DFT results

| Formula | Space group | System | Theory | Remark | Result |
|---|---|---|---|---|---|
| a-Si3N4 with 4.3 NH2/nm² and 4.3 NH/nm² | - | bis(ethylcyclopentadienyl)ruthenium adsorbed on a full inhibitor layer of trichloro(propyl)silane (bound by Si(nPr)Cl3 + H* → SiC3H7Cl2* + HCl; 2.6 per nm²), supercell area 1.16 nm², p_gas = 10 Pa | transition-state theory on HSE06-D3(BJ)//r²SCAN+rVV10 | not checked against measurements; one patch of a glass that a learned potential made; the slab has a lower form; with estimated vibrations | log10 of the fractional coverage of physisorbed or chemisorbed intact molecules in equilibrium with the gas at 250 °C, not counting reactions -6.5 |
| 2×1-reconstructed Si(100) slab with both atoms of every dimer singly F-terminated | - | Cl atom (in CH3AlCl; bonded to Al) of reacted AlMe2Cl (split into CH3AlClF (with F from the slab, on F) and CH3 (on Si)), adsorption density 0.85 nm⁻² | HSE06 ΔSCF on r²SCAN+rVV10 geometries | not checked against measurements; other products may be lower | core-level Cl 2p3/2 binding-energy shift (relative to Cl bonded to Al in gaseous AlMe2Cl) -0.37 eV |
| a-InGaZnO4 obtained at a quenching rate of 270 K ps⁻¹ | - | O atom (bonded to 1 In, 1 Ga and 2 Zn; 2.71 Å from the defect) at an O vacancy holding one H (charge +1; as H on metal; the missing O was bonded to 2 In and 2 Zn; nearest metals Zn at 1.7 Å, Zn at 2.0 Å, In at 2.1 Å, In at 3.0 Å and In at 3.5 Å) | LAK on r²SCAN geometries | such values missed their lab check; a learned potential made the glass | ¹⁷O quadrupolar coupling constant C_Q 2.31 MHz |
| regular Zr–O bond near the interface between amorphous SiO2 and amorphous ZrO2 on top of it | - | 2.1 Å into the amorphous ZrO2 from interface 1, total charge 0, reaction: Zr-O + H2O → Zr-OH + H-O | r²SCAN + harmonic transition-state theory | one path at one site in one model; the bonds that change differ from those named; an end point may not be fully relaxed; may include a change elsewhere in the stack; more than one step, with one saddle converged; only H's modes are counted, with one too many at the saddle; no tunnelling; not checked against measurements | hydrogen-to-deuterium isotope effect on the forward reaction rate at 125 °C 1.1; hydrogen-to-deuterium isotope effect on the forward reaction rate at 400 °C 1.1 |
| the aqueous conversion of [BiCl2(H2O)6]⁺ (square antiprismatic, singlet) to [BiCl2(H2O)4]⁺ (pentagonal pyramidal, singlet) | - | balanced by liquid water | ωB97M-V/SMD//B3LYP-D4 with 12 explicit outer waters and a learned potential's vibrations | not checked against measurements; unsure by about 10 kJ/mol | change in standard Gibbs free energy at 25 °C 25.0 kJ/mol |
| CH3C(CH2)NCHC(ads) → CH2C(CH2)NCHC(ads) + H(ads) on Si-terminated NiSi2(111) | - | - | harmonic transition-state theory on optB88-vdW//rev-vdW-DF2 | the same calculation in rev-vdW-DF2 missed its lab check on barriers | log10 k_fwd (s⁻¹) at 200 °C 6.0; log10 k_fwd (s⁻¹) at 300 °C 7.1; log10 k_fwd (s⁻¹) at 400 °C 7.9; log10 of the reverse reaction rate per site in s⁻¹ at unit coverages and 300 °C 4.8 |
| amorphous SiOCN with 11% H (modelled as Si40O40N18C10H14) | - | reaction Si-C + NH3 → Si-NH2 + H-C of one molecule with one Si-C bond, at one 1.89 Å bond picked for a low transition state, with the attacked Si bonded to 2 O, 1 N and 1 C, and the leaving C to 2 H and 2 Si at angles of 101°, 111° and 118° to the bond, before the molecule comes | r²SCAN+rVV10 | the glass is a bond-switching model | Bader charge on the attacked Si atom 3.09 e; Bader charge of the leaving carbon -1.39 e |
| MoOCl4 adsorbed on Mo(110) precovered with 6.2 O per nm² | - | 1.12 nm² cell | rev-vdW-DF2 | this method missed its lab check on clean surfaces; an adsorbed state may be short-lived; it may split as it lands | chemisorption or physisorption energy (negative if bound) -5.00 eV; weakening of adsorption relative to the clean surface (positive if weaker) 1.07 eV |
| clean TiSi2(001) with the C54 structure | - | inhibitor layer of acetic acid (bound by AcOH → C2H3O2* + H*), 0.6 molecules per nm² in a 1.57 nm² surface cell | r²SCAN+rVV10 | the slab has a lower form | mean C–Si bond distance between adsorbate and surface 1.96 Å; mean O–Ti bond distance between adsorbate and surface 2.01 Å; mean O–Si bond distance between adsorbate and surface 1.74 Å; mean Bader (QTAIM) charge of a molecule's largest adsorbed fragment -2.12 e; dipole moment change per cell with respect to the uninhibited surface (positive end outward = positive) 0.01 e Å |
| gas-phase reaction InH2I → InH2 + I | - | - | a collision-limit estimate on CCSD(T)//PBE0-D3(BJ) | not checked against measurements | upper-bound log10 k(p→∞) at 200 °C, with k in s⁻¹ -17.0; upper-bound log10 k(p→∞) at 300 °C, with k in s⁻¹ -11.3; upper-bound log10 k(p→∞) at 400 °C, with k in s⁻¹ -7.3 |
| cubic Laves phase Al2Y | - | single-crystalline, (110) top surface, I ∥ [1-10], specularity parameter p = 0 at all surfaces | r²SCAN + a Boltzmann size-effect model | not checked against measurements; its bulk resistivity comes from a calculation that missed its lab check | square-wire resistivity at 295 K and 5 nm linewidth 60.2 μΩ·cm; square-wire resistivity at 295 K and 10 nm linewidth 44.8 μΩ·cm; square-wire resistivity at 295 K and 20 nm linewidth 36.4 μΩ·cm |
| freestanding (010)-oriented HfO2 thin film 2 cation layers thick, cut from the ferroelectric orthorhombic Pca2_1 phase | - | without surface passivation, polar axis along [001] | one-shot HSE06 on r²SCAN+rVV10 orbitals and geometries | not checked against measurements | surface energy γ (mean of both faces) 1.80 J m⁻²; relative energy ΔE referenced to monoclinic P21/c bulk 1549.8 meV per cation; relative energy of the parent bulk polymorph, referenced to bulk monoclinic P21/c 71.9 meV per cation |
| YPd2Al | P63/mmc | r2SCAN structure | LAK | - | ρ₀λ product along a (constant mean free path approximation) 10.1 ×10⁻¹⁶ Ω m²; ρ₀λ product along c (constant mean free path approximation) 15.0 ×10⁻¹⁶ Ω m²; ρλ product (constant mean free path, from the direction-averaged conductivity) 11.4 ×10⁻¹⁶ Ω m² |
| gaseous Nb(O)Me2⁻ | - | triplet, anion of: dimethyloxoniobium | ωB97X-D3(BJ) | a ground state's spin is unsure | Hirshfeld atomic charge of Nb 0.40 e; Hirshfeld atomic charge of O -0.56 e; Hirshfeld charge on each CH3 ligand -0.42 e; Nb Hirshfeld spin population 1.84; O Hirshfeld spin population -0.01; Hirshfeld spin population ρ_spin of each coordinated methyl group 0.08 |
| one Zn atom on a freestanding ML h-BN membrane with a tetra-vacancy (B site and its three nearest-neighbour sites empty) | - | at its landing site | r²SCAN+rVV10 | - | Bader partial charge of zinc 0.03 e; Hirshfeld spin moment of Zn 0.00 Bohr magnetons; net spin moment 0 Bohr magnetons; shortest Zn-B distance 3.38 Å |
| dysprosium oxide | Ia-3, No. 206 | C-for-O substitution, Δμi = 0 for all elements, relative to the elemental phases | rev-vdW-DF2 with HSE06 band edges | the guest's 4f shell is frozen; not checked against measurements | defect formation energy with EF halfway between the VBM and CBM 8.93 eV; favoured charge state with the Fermi energy at the middle of the band gap 2 e |
| Nb2CAs MAX phase | - | cell and coordinates from the r²SCAN meta-GGA | r²SCAN + Boltzmann transport with a constant mean free path | this method missed its lab check | ordinary Hall effect (OHE) coefficient in a weak a-axis magnetic field at 295 K (negative for electrons) -0.370 ×10⁻¹⁰ m³/C; initial slope dρ_H/dB of the ordinary Hall resistivity at 295 K for B ∥ c (negative if electron-like) -1.98 ×10⁻¹⁰ m³/C; direction-averaged ordinary low-field Hall coefficient RH at 295 K (negative for electrons) -0.907 ×10⁻¹⁰ m³/C |
| Si0.5Ge0.5(100)-(2×1), with one H on each dimer atom | - | reaction Si-H* + Hf(NMe2)4 → Si-Hf(NMe2)3* + HNMe2 (ligand exchange on a hydrogen-ended surface), 1.22 nm² cell | HSE06-D3(BJ)//r²SCAN+rVV10 | not checked against measurements; one random arrangement of the alloy | precursor-state adsorption energy before reaction (negative = bound) -0.83 eV; reaction energy from separated reactants to separated products -0.43 eV; ΔE_rxn from the separated reactants to the adsorbed products, prior to desorption -0.71 eV; energy cost of desorbing the gaseous product from the surface 0.28 eV |
| gaseous HfF3⁺ | - | singlet, cation of: hafnium trifluoride | ωB97X-D3(BJ) | - | Hirshfeld atomic charge of Hf 1.54 e; Hirshfeld atomic charge of each F -0.18 e |
| p-OSG (SiCOH) with 2 CH3 per 3 Si (cell composition Si27C18O45H54) | - | one NH3 molecule | PBE0-D3(BJ) on r²SCAN+rVV10 geometries | not checked against measurements; the glass is a bond-switching model; in some cells what the saddle joins is unconfirmed, or one of the path's saddles is unconfirmed, so the barrier may be too low, or a lower path may be missing, or the top is approximate, as no saddle converged | 5-cell median of the bottleneck energy on the easiest permeation path through the glass, relative to the permeant in vacuum -0.23 eV; 5-cell median of the bottleneck energy on the easiest diffusion path through the glass, relative to the most stable site 0.17 eV |
| surface dissociation step AlFI2* + * → AlI2* + F* on Al/Ni-terminated NiAl(110) | - | - | RPBE//rev-vdW-DF2 | this method puts whole depositions too far uphill; a bond is so stretched that an adsorbate may be little more than its pieces | energy of reaction with all species adsorbed separately 0.57 eV |
| palladium–mercury neutral-atom pair in isolation | - | lowest-energy electronic solution found, head-on encounter, energy as ECM | scalar-relativistic CCSD(T) | not checked against measurements | minimum approach distance at an energy of 1 eV 2.119 Å; minimum approach distance at an energy of 3 eV 1.985 Å; minimum approach distance at an energy of 10 eV 1.773 Å; minimum approach distance at an energy of 30 eV 1.540 Å; minimum approach distance at an energy of 100 eV 1.258 Å; minimum approach distance at an energy of 300 eV 0.999 Å |
| Ru(acac)2(ad) → Ru(CH3C(O)CHC(CH2)O)(acac)(ad) + H(ad) on the (10-11) face of ruthenium | - | acac: acetylacetonate | harmonic transition-state theory on r²SCAN+rVV10//rev-vdW-DF2 | the same calculation in rev-vdW-DF2 missed its lab check on barriers | log10 k_fwd (s⁻¹) at 200 °C 13.0; log10 k_fwd (s⁻¹) at 300 °C 13.1; log10 k_fwd (s⁻¹) at 400 °C 13.1; log10 of the reverse reaction rate per site in s⁻¹ at unit coverages and 300 °C 5.1 |
| Mn-doped Σ13 (510)[001] symmetric tilt GB in fcc Cu | - | Cu-site substitution, solute areal density 1.02 nm⁻² | r²SCAN + Landauer transport | this method missed its lab check on pure metals' clean boundaries; the functionals differ widely on the added resistance; what a magnetic solute adds depends strongly on the functional; may not be converged | increase in resistance-area product over the clean boundary 0.017 fΩ m²; specific resistance (resistance × area) 0.129 fΩ m²; average electron reflection coefficient 12.7 %; area-normalised Landauer conductance, G/A 0.9856 ×10¹⁵ S/m² |
| Pca2₁ ZrO2 with 6.25% Al on cation sites, compensated by vacancies on 1.56% of O sites | - | εxx = εyy = +3% referred to the polar phase's (001) plane, this phase's own lowest-energy orientation, one SQS realization, Zr30Al2O63 | HSE06 on r²SCAN+rVV10 geometries | not checked against measurements | relative phase energy with the monoclinic film taken as zero 91.8 meV per formula unit |
| WCl4(SH) + Cl channel of gas-phase WCl5(SH) dissociation | - | - | r²SCAN-D4//ωB97X-D3(BJ) | not checked against measurements | bond dissociation energy at 0 K 2.07 eV |
| α-quartz silica | - | interstitial Ir atom, charge +1, spin 1, about C2 symmetry, nucleus: Ir with 2 O at 2.08 Å, part of the defect and with the most spin | HSE06 | transition-metal guests' couplings missed their lab check; much of the isotropic part may be the PAW potential's error; the PAW potential made test molecules' isotropic parts too large; the orbital term is left out, and may be large; the isotropic part lacks core polarization; in a test radical the isotropic part was over 25% off the all-electron value | smallest-magnitude principal value of the ¹⁹³Ir hyperfine tensor 427 MHz; principal value of A(¹⁹³Ir) of intermediate magnitude 428 MHz; largest-magnitude principal component of the Ir-193 HFC tensor 438 MHz |
| gallium zinc oxide (amorphous, 1 Ga per 2 Zn) | - | Ga atom (with a share of the trapped electrons; neighbours O at 1.91, 1.98, 2.05 and 2.27 Å; nearest metal Ga at 2.56 Å; 1.57 Å from the defect) at an O vacancy (charge 0; the missing O was bonded to 2 Ga and 1 Zn; nearest metals Ga at 1.6 Å, Ga at 1.6 Å, Zn at 2.9 Å, Zn at 3.4 Å and Zn at 3.4 Å) | r2SCAN | not checked against measurements; a learned potential made the glass; includes a lasting rearrangement of the glass; with the core hole its sign may differ | initial-state contribution to the Ga 1s binding energy shift from the average over Ga atoms in the defect-free film 0.55 eV; change in the atom's initial-state Ga 1s binding energy on introducing the defect 0.14 eV |
| aluminum nitride | P63mc, No. 186 | silicon on the aluminum sublattice at a threading screw dislocation with b = [0001], b = [0001], line direction [0001], lowest-energy core found, one defect every 10.0 Å along the line | HSE06 on r²SCAN geometries | not checked against measurements | most stable charge state at the dislocation core with the Fermi level at mid-gap 1 e; stable q (bulk site, EF − EV = Eg/2) 1 e; Fermi level above the bulk VBM at which the defect at the core changes between charge states +1 and -1 3.26 eV |
| rock-salt YSe | Fm-3m | r2SCAN structure | HSE06 + Boltzmann transport with a constant mean free path | the same calculation in r2SCAN missed its lab check; the lattice has imaginary phonons at 295 K in one or more functionals | 1/(e·abs(mean RH)) at 295 K 2.69 ×10²² cm⁻³; Hall-effect mobility at 295 K per nm of carrier mean free path 2.14 cm²/(V s) |
| Ti2N | P42/mnm | Cu migration by the vacancy mechanism, on Ti's site, paired with a vacancy of Ti | r2SCAN | - | Cu magnetic moment at the saddle point 0.0 Bohr magnetons; relaxation volume at the saddle point -4.1 Å³; d_min(Cu-N) at the TS 2.03 Å |
| Ta | Im-3m | randomly placed interstitial H atoms, 3.0 per 100 lattice sites, atoms at rest, averaged over directions | PBEsol + Kubo-Greenwood | not checked against measurements | ρ0 2.3 μΩ·cm; ρ_res/c (c = defect concentration) 0.77 μΩ cm per % of sites |